First-principles data

compound; space group; theory; remark; mixing energy relative to Mg2SSe and Zn2SSe in the I-42d structure [meV/atom]
ordered Mg0.75Zn0.25S0.5Se0.5; No. 5; SG4; doubtful: it includes the strain energy of another functional's geometry; 8.626